Computed values

We ran r2SCAN+U+rVV10 on NaFe₂Br₈ (space group P1̄) and found that its separation of the two highest valence bands in the VBM spin channel is 0.02 eV. When (O₂)FeF₆ (space group P1̄) is calculated with r2SCAN+rVV10, the separation of the two highest valence bands in the VBM spin channel is 0.18 eV. When MnInSn₂S₅ (space group P2₁) is calculated with r2SCAN+rVV10, the separation of the two highest valence bands in the VBM spin channel is 0.32 eV. We ran r2SCAN+U on Li3Cr2O5 (space group P-1) and found that its separation of the two highest valence bands in the VBM spin channel is 0.08 eV.